Computed values

the first intermediate in the aqueous cleavage of the Si-O bond of SiF3-OSi(OH)3 (a cluster model of SiO2) by water (helped by H2SO4), 3 further explicit waters, etchant at 1 mol/L, its parts already together, associative path; at this point: adduct | B3LYP-D4/C-PCM | Si-O distance (bond to the leaving group): 1.618 Å
first intermediate in the aqueous cleavage of the Si-O bond of Si(OH)F2-OH by F⁻, 3 further explicit waters, etchant at 1 mol/L, associative path; at this point: adduct | B3LYP-D4/C-PCM | Si-O distance (bond to the leaving group): 1.675 Å
second TS of F⁻-induced Si–O bond scission in aqueous Si(OH)₃-OSiF₃ (a molecular model of SiO₂), 3 further explicit waters, etchant at 1 mol/L, associative path; at this point: Si-O breaks | B3LYP-D4/C-PCM | Si-O distance (bond to the leaving group): 2.294 Å | magnitude of the imaginary frequency: 151 cm-1
gaseous Si(OH)2⁺, doublet, cation of: dihydroxosilicon | ωB97X-D3(BJ) | Si-O distance (center to ligand): 1.576 Å | O-Si-O angle: 115 degrees
saddle point of the gas-phase H₂O + SiH(NH₂)₃ → H₂ + Si(OH)(NH₂)₃ reaction, singlet path; second reactant: a molecular model of a hydride on nitride; surface modeled: silicon nitride | ωB97X-D3(BJ) | Si-O distance (forming bond): 1.90 Å | Si-O Mayer bond order (forming bond): 0.63
second intermediate in the aqueous cleavage of the Si-O bond of Si(OSiH3)3-OSiH3 (a cluster model of SiO2) by water, 3 further explicit waters, in pure water, associative path; at this point: adduct | B3LYP-D4/C-PCM | Si-O distance (bond to the leaving group): 1.814 Å
second intermediate in the aqueous cleavage of the Si-O bond of SiF2-O in the ring SiF2O(SiH2O)3 (a cluster model of SiO2) by water, 3 further explicit waters, in pure water, associative path; at this point: adduct | B3LYP-D4/C-PCM | Si-O distance (bond to the leaving group): 1.662 Å
third transition state for cleavage of the Si–O bond in the SiO₂ cluster model Si(OSiH₃)₂Cl-OSiH₃ by HF₂⁻ in aqueous solution, 3 further explicit waters, etchant at 1 mol/L, associative path; at this point: Si-O breaks | B3LYP-D4/C-PCM | Si-O distance (bond to the leaving group): 2.298 Å | magnitude of the imaginary frequency: 149 cm-1
the first transition state in the aqueous cleavage of the Si-O bond of Si(OSi(OH)3)2(OH)-OSi(OH)3 (a cluster model of SiO2) by HF, 3 further explicit waters, etchant at 1 mol/L, associative path; at this point: Si-F forms and H transfer | B3LYP-D4/C-PCM | Si-O distance (bond to the leaving group): 1.639 Å | magnitude of the imaginary frequency: 182 cm-1 | Si-F distance (forming bond): 2.171 Å | angle between the forming bond and the bond to the leaving group: 83 degrees
first transition state in the aqueous cleavage of the Si-O bond of Si(OH)-O at a corner of the cage Si4O6, whose other corners bear H (a cluster model of SiO2) by OH⁻, 3 further explicit waters, etchant at 1 mol/L, associative path; at this point: Si-O forms and 2 H transfers | B3LYP-D4/C-PCM | Si-O distance (bond to the leaving group): 1.725 Å | magnitude of the imaginary frequency: 156 cm-1 | Si-O distance (forming bond): 2.224 Å | angle between the forming bond and the bond to the leaving group: 178 degrees
Si(OH)₃–OSi(OH)F₂ in an aqueous environment, before any attack on the bond shown by the dash | B3LYP-D4/C-PCM | Si-O distance (bond to the leaving group): 1.635 Å
saddle point of the gas-phase Si(CH₃)₃(OCH₃) + SiF(OSiH₃)₃ → SiF(CH₃)₃ + Si(OCH₃)(OSiH₃)₃ reaction, singlet path; second reactant: a molecular model of a fluoride; surface modeled: silica | ωB97X-D3(BJ) | Si-O distance (forming bond): 1.71 Å | Si-O Mayer bond order (forming bond): 0.87
second transition state in the aqueous cleavage of the Si-O bond of SiF-O at a corner of the cage Si4O6, whose other corners bear H (a cluster model of SiO2) by F⁻, 3 further explicit waters, etchant at 1 mol/L, associative path; at this point: Si-O breaks | B3LYP-D4/C-PCM | Si-O distance (bond to the leaving group): 2.358 Å | magnitude of the imaginary frequency: 179 cm-1
first transition state in the aqueous cleavage of the Si-O bond of SiF2-O in the ring SiF2O(SiH2O)3 (a cluster model of SiO2) by water, 3 further explicit waters, in pure water, associative path; at this point: Si-O forms | B3LYP-D4/C-PCM | Si-O distance (bond to the leaving group): 1.617 Å | magnitude of the imaginary frequency: 174 cm-1 | Si-O distance (forming bond): 2.274 Å | angle between the forming bond and the bond to the leaving group: 83 degrees
first transition state in the aqueous cleavage of the Si-O bond of Si(OH)3-OAs(OH)2 (a cluster model of arsenic-doped oxide) by HF, 3 further explicit waters, etchant at 1 mol/L, associative path; at this point: Si-F forms | B3LYP-D4/C-PCM | Si-O distance (bond to the leaving group): 1.655 Å | magnitude of the imaginary frequency: 170 cm-1 | Si-F distance (forming bond): 2.174 Å | angle between the forming bond and the bond to the leaving group: 82 degrees
first transition state in the aqueous cleavage of the Si-O bond of Si(NH2)2(OH)-OSiH3 (a cluster model of silicon oxynitride) by OH⁻, 3 further explicit waters, etchant at 1 mol/L, associative path; at this point: Si-O forms and H transfer | B3LYP-D4/C-PCM | Si-O distance (bond to the leaving group): 1.723 Å | magnitude of the imaginary frequency: 212 cm-1 | Si-O distance (forming bond): 2.101 Å | angle between the forming bond and the bond to the leaving group: 179 degrees
third intermediate in the aqueous cleavage of the Si-O bond of SiF3-OSi(OH)2F (a cluster model of SiO2) by HF2⁻, 3 further explicit waters, etchant at 1 mol/L, associative path; at this point: adduct | B3LYP-D4/C-PCM | Si-O distance (bond to the leaving group): 1.925 Å
first transition state in the aqueous cleavage of the Si-O bond of Si(OH)2F-OSiH3 (a cluster model of SiO2) by water (helped by ethylenediamine), 3 further explicit waters, etchant at 1 mol/L, associative path; at this point: Si-O forms and 2 H transfers | B3LYP-D4/C-PCM | Si-O distance (bond to the leaving group): 1.653 Å | magnitude of the imaginary frequency: 407 cm-1 | Si-O distance (forming bond): 2.052 Å | angle between the forming bond and the bond to the leaving group: 87 degrees
entrance-channel complex of the gas-phase MoO₂Br₂ + Si(OCH₃)(OSiH₃)₃ → MoO(OSi(OSiH₃)₃)(CH₃O)Br₂ reaction, singlet; second reactant: a molecular model of a methoxy group; surface modeled: silica | ωB97X-D3(BJ) | Si-O distance (bond that the reaction breaks): 1.67 Å | Si-O Mayer bond order (bond that the reaction breaks): 0.96 | Mo-O distance (bond that the reaction forms): 2.43 Å | Mo-O Mayer bond order (bond that the reaction forms): 0.17 | Si-O distance (bond that the reaction forms): 2.94 Å | Si-O Mayer bond order (bond that the reaction forms): 0.02
the first intermediate in the aqueous cleavage of the Si-O bond of Si(OPO(OH)2)(OSiH3)2-OSiH3 (a cluster model of SiO2) by H3PO4, 3 further explicit waters, etchant at 1 mol/L, associative path; at this point: adduct | B3LYP-D4/C-PCM | Si-O distance (bond to the leaving group): 1.662 Å
the second transition state in the aqueous cleavage of the Si-O bond of SiF2-O in the ring SiF2O(SiH2O) (a cluster model of strained SiO2) by OH⁻, 3 further explicit waters, etchant at 1 mol/L, associative path; at this point: Si-O breaks | B3LYP-D4/C-PCM | Si-O distance (bond to the leaving group): 2.197 Å | magnitude of the imaginary frequency: 182 cm-1
TS2 (Si(OSiH₃)₂Cl-OSiH₃ + HF, Si–O cleavage, SiO₂ cluster model, aq.), 3 further explicit waters, etchant at 1 mol/L, associative path; at this point: H transfer | B3LYP-D4/C-PCM | Si-O distance (bond to the leaving group): 1.847 Å | magnitude of the imaginary frequency: 244 cm-1
first intermediate in the aqueous cleavage of the Si-O bond of SiF3-OSi(OH)3 (a cluster model of SiO2) by two HF, 3 further explicit waters, etchant at 1 mol/L, its parts already together, associative path; at this point: adduct | B3LYP-D4/C-PCM | Si-O distance (bond to the leaving group): 1.649 Å
second intermediate in the aqueous cleavage of the Si-O bond of Si(OH)3-OSn(OH)3 (a cluster model of a silicate of Sn) by HF2⁻, 3 further explicit waters, etchant at 1 mol/L, associative path; at this point: adduct | B3LYP-D4/C-PCM | Si-O distance (bond to the leaving group): 1.644 Å | Si-F distance (new bond): 1.721 Å | angle between the new bond and the bond to the leaving group: 93 degrees
second intermediate in the aqueous cleavage of the Si-O bond of Si(OH)2-O in the ring Si(OH)2O(SiH2O)4 (a cluster model of SiO2) by water, 3 further explicit waters, in pure water, associative path; at this point: adduct | B3LYP-D4/C-PCM | Si-O distance (bond to the leaving group): 1.811 Å
second transition state in the aqueous cleavage of the Si-O bond of SiF2-O in the ring SiF2O(SiH2O)3 (a cluster model of SiO2) by HF with H3O⁺, 3 further explicit waters, etchant at 1 mol/L, its parts already together, associative path; at this point: H transfer | B3LYP-D4/C-PCM | Si-O distance (bond to the leaving group): 1.627 Å | magnitude of the imaginary frequency: 361 cm-1
intermediate (INT) along the aqueous-phase pathway for Si–O bond breaking by F⁻ in the Si(OH)F₂-OSiH₃ cluster model of SiO₂, no further explicit waters, etchant at 1 mol/L, associative path; at this point: adduct | B3LYP-D4/C-PCM | Si-O distance (bond to the leaving group): 1.664 Å
Si(OSiH₃)F₂-OSiH₃ cluster model of SiO₂ at the second transition state of HF-mediated Si–O bond hydrolysis in water, 3 further explicit waters, etchant at 1 mol/L, associative path; at this point: 2 H transfers | B3LYP-D4/C-PCM | Si-O distance (bond to the leaving group): 1.653 Å | magnitude of the imaginary frequency: 104 cm-1
pre-reaction adduct for gas-phase formation of SiH(OCH₃)₂(CH₂CH₂CH₃) and Si(OCH₃)(OSiH₃)₃ from Si(OCH₃)₃(CH₂CH₂CH₃) and SiH(OSiH₃)₃, singlet; second reactant: a molecular model of a hydride; surface modeled: silica | ωB97X-D3(BJ) | Si-O distance (bond that the reaction breaks): 1.65 Å | Si-O Mayer bond order (bond that the reaction breaks): 1.09 | Si-H distance (bond that the reaction breaks): 1.47 Å | Si-H Mayer bond order (bond that the reaction breaks): 0.98 | Si-H distance (bond that the reaction forms): 4.10 Å | Si-H Mayer bond order (bond that the reaction forms): 0.00
fourth transition state in the aqueous cleavage of the Si-O bond of Si(NH2)3-OSiH3 (a cluster model of silicon oxynitride) by HF with H3O⁺, 3 further explicit waters, etchant at 1 mol/L, its parts already together, associative path; at this point: H transfer | B3LYP-D4/C-PCM | Si-O distance (bond to the leaving group): 1.727 Å | magnitude of the imaginary frequency: 436 cm-1
TS2 (Si(OH)₃-OSi(OH)F₂ + HF, Si–O cleavage, SiO₂ cluster model, aq.), 3 further explicit waters, etchant at 1 mol/L, associative path; at this point: Si-O breaks and H transfer | B3LYP-D4/C-PCM | Si-O distance (bond to the leaving group): 2.134 Å | magnitude of the imaginary frequency: 70 cm-1
Si(CH₃)₃–OCH₂CH₃ in an aqueous environment, before any attack on the bond shown by the dash | B3LYP-D4/C-PCM | Si-O distance (bond to the leaving group): 1.677 Å